Calculated properties

- BaSnSi3O9 (P-6c2), Sn on Si's site: r²SCAN with HSE06 band edges zero phonon line (electron capture at charge +1) 4.89 eV, relaxation energy (electron capture at charge +1) 1.36 eV, mean phonon energy (electron capture at charge +1) 68 meV, classical barrier to nonradiative capture (electron capture at charge +1) 2.29 eV, emission peak if radiative (electron capture at charge +1) 3.53 eV, emission width at 300 K (electron capture at charge +1) 0.77 eV
- (102) AsFSrZn surface (P4/nmm), ZnF termination above As: r2SCAN surface energy 0.55 J/m2